First-principles data

Q: What does r²SCAN+rVV10 give for a loss peak (mostly the O-H stretch of hydrogen-bonded OH bonded to Si; the highest in wavenumber of 3 such) in the infrared difference spectrum (after less before, reacting groups only, field normal to the surface, 20 cm-1 line width) of the step Si-O-H* + HfCl4 → Si-O-HfCl3* + HCl (earlier: SiCl4 binds at O-H and loses Cl as HCl, then H2O replaces the grafted group's Cl with OH, releasing HCl (three times)) on α-cristobalite SiO₂(101) slab bearing 4.9 single silanols (≡Si-OH) per square nanometer of surface (1.6 nm² cell) (remark: not checked against measurements; the product may have lower forms)?
A: The infrared intensity lost (per cell, as that of one line of the same height) is 130 km/mol.

Task: estimate the r²SCAN+rVV10 result for a loss peak (mostly the scissor of NH2 bonded to Hf and Si) in the infrared difference spectrum (after less before, reacting groups only, field normal to the surface, 20 cm-1 line width) of the step N-Hf(NH2)(NMe2)2* + NH3 → N-Hf(NH2)2(NMe2)* + HNMe2 (earlier: Hf(NMe2)4 binds at N-H and loses NMe2 as HNMe2, then NH3 replaces the grafted group's NMe2 with NH2, releasing HNMe2) on β-Si3N4(0001) with 6.0 NH2 and 6.0 NH per nm² (1.5 nm² cell) (remark: not checked against measurements; the product may have lower forms).
Answer: infrared intensity lost (per cell, as that of one line of the same height) 2.6 km/mol

Task: estimate the r²SCAN+rVV10 result for a loss peak (mostly the Si-H stretch of SiH bonded to three Si) in the infrared difference spectrum (after less before, reacting groups only, field normal to the surface, 20 cm-1 line width) of the step O-H* + O-HfCl3* → (O)2HfCl2* + HCl (earlier: HfCl4 binds at O-H and loses Cl as HCl) on Si(100)-(2×1), with one OH and one H on each dimer, and every OH on the same side of the row (1.2 nm² cell) (remark: not checked against measurements; the product may have lower forms).
Answer: infrared intensity lost (per cell, as that of one line of the same height) 7.1 km/mol

Q: What does r²SCAN+rVV10 give for a loss peak (mostly the O-H stretch of OH bonded to Hf) in the infrared difference spectrum (after less before, reacting groups only, field normal to the surface, 20 cm-1 line width) of the step O-H* + RuCp2 → O-Ru(C5H5)* + CpH on hydroxylated m-HfO₂(1̄11) surface (OH coverage: 2.3 nm⁻² terminal, 2.3 nm⁻² bridging) (1.3 nm² cell) (remark: not checked against measurements; the product may have lower forms)?
A: The infrared intensity lost (per cell, as that of one line of the same height) is 9.8 km/mol.

Task: estimate the r²SCAN+rVV10 result for a loss peak (mostly the symmetric N-H stretch of weakly hydrogen-bonded NH2 bonded to Al) in the infrared difference spectrum (after less before, reacting groups only, field normal to the surface, 20 cm-1 line width) of the step N-H* + HfCl4 → N-HfCl3* + HCl on AlN(101̄0) slab with a single H adsorbed on every top-layer N and a single NH₂ on every top-layer Al (0.9 nm² cell) (remark: not checked against measurements; noisy force constants; the product may have lower forms).
Answer: infrared intensity lost (per cell, as that of one line of the same height) 1.5 km/mol

Q: What does r²SCAN+rVV10 give for a loss peak (mostly the O-H stretch of weakly hydrogen-bonded OH bonded to two Al) in the infrared difference spectrum (after less before, reacting groups only, field normal to the surface, 20 cm-1 line width) of the step O-MoCl4* + H2O → O-MoCl3(OH)* + HCl (earlier: MoCl5 binds at O-H and loses Cl as HCl) on hydroxylated α-Al₂O₃(0001) (15.3 bridging OH/nm²) (1.4 nm² cell) (remark: not checked against measurements; the product may have lower forms)?
A: The infrared intensity lost (per cell, as that of one line of the same height) is 120 km/mol.

Task: estimate the r²SCAN+rVV10 result for a loss peak (mostly the Si-H stretch of SiH bonded to three Ru) in the infrared difference spectrum (after less before, reacting groups only, field normal to the surface, 20 cm-1 line width) of the step SiH3* → SiH2* + H* (earlier: SiH4 dissociates at its bond to H) on Ru(0001) with no preadsorbed species (1.0 nm² cell) (remark: not checked against measurements; other bonds also changed, which the equation doesn't show; the product may have lower forms).
Answer: infrared intensity lost (per cell, as that of one line of the same height) 31 km/mol